Calculated properties

| formula | functional | remark | result |
|---|---|---|---|
| cubic Xe (111)/zircon-type CaCrO4 (100) stack | r2SCAN+rVV10 with HSE06 band edges | - | VBM of Xe relative to CaCrO4 0.475 eV; CBM of Xe relative to CaCrO4 3.88 eV |
| orthorhombic SrZrO3 (101)/orthorhombic CsPbBr3 (010) stack | r2SCAN+rVV10 with HSE06 band edges | - | VBM of SrZrO3 relative to CsPbBr3 -2.45 eV; CBM of SrZrO3 relative to CsPbBr3 1.19 eV |
| orthorhombic Sr2Sn (100)/ferroelectric orthorhombic ZrO2 (100) stack | r2SCAN+rVV10 with HSE06 band edges | - | VBM of Sr2Sn relative to ZrO2 5.12 eV; CBM of Sr2Sn relative to ZrO2 0.147 eV |
| F-43m CuBr(110) on P63/mmc MoSe2(0001) | r2SCAN+rVV10 with HSE06 band edges | - | VBM of CuBr relative to MoSe2 0.0708 eV; CBM of CuBr relative to MoSe2 0.857 eV |
| cubic MgAl2O4 (110)/cubic MgSe (100) stack | r2SCAN+rVV10 with HSE06 band edges | - | VBM of MgAl2O4 relative to MgSe -2.98 eV; CBM of MgAl2O4 relative to MgSe 1.76 eV |
| C-type Gd2O3 (110)/orthorhombic GeAsSe (001) stack | r2SCAN+rVV10 with HSE06 band edges | 4f levels left out | VBM of Gd2O3 relative to GeAsSe -0.494 eV; CBM of Gd2O3 relative to GeAsSe 2.62 eV |
| half-Heusler LiZnP (110)/tetragonal CuInSe2 (110) stack | r2SCAN+rVV10 with HSE06 band edges | - | VBM of LiZnP relative to CuInSe2 0.235 eV; CBM of LiZnP relative to CuInSe2 1.35 eV |
| P21/m V2O5(001) on P63/mmc MoS2(0001) | r2SCAN+rVV10 with HSE06 band edges | - | VBM of V2O5 relative to MoS2 -2.29 eV; CBM of V2O5 relative to MoS2 -0.904 eV |
| cubic Li2Te (110)/tetragonal SnO2 (110) stack, fit 4 | r2SCAN+rVV10 with HSE06 band edges | - | VBM of Li2Te relative to SnO2 2.43 eV; CBM of Li2Te relative to SnO2 2.50 eV |
| R-3m GeSb2Te4(0001) on Fm-3m Rb2Se(111) | r2SCAN+rVV10 with HSE06 band edges | - | VBM of GeSb2Te4 relative to Rb2Se 0.00577 eV; CBM of GeSb2Te4 relative to Rb2Se -2.40 eV |
| cubic MgAl2O4 (110)/α-Ge3N4 (10-10) stack | r2SCAN+rVV10 with HSE06 band edges | - | VBM of MgAl2O4 relative to Ge3N4 -2.54 eV; CBM of MgAl2O4 relative to Ge3N4 0.908 eV |
| cubic ZnS (110)/hexagonal BN (0001) stack | r2SCAN+rVV10 with HSE06 band edges | - | VBM of ZnS relative to BN 0.00735 eV; CBM of ZnS relative to BN -2.11 eV |